* Tl2SiF6 in R-3m: r2SCAN meta-GGA formation energy -2.87 eV/atom
* CdIn10GeTe13Se5 in P1, no. 1: r2SCAN+rVV10 volume 33.7 Å³/atom
* MoPo2O7 in P2_1/c, no. 14: r2SCAN meta-GGA density 7.12 g/cm³, energy above competing phases 1 meV/atom, cohesive energy 4.47 eV/atom
* InSb3S6 in Cmc21: G0W0 from r2SCAN computed excess of the least direct gap over the band gap by G0W0, before the exciton 0.00 eV